First-principles data

Crystal  System  Theory  Minimum Al-Cu internuclear distance [Å]  Aluminum solute charge by Bader partitioning [e]  Expansion normal to the boundary relative to the clean boundary [Å]
Al solute at the fcc Cu Σ3 (112)[1$\bar{1}$0] STGB  replacing Cu, 3.19 solute atoms per nm²  r²SCAN  2.52  1.63  0.06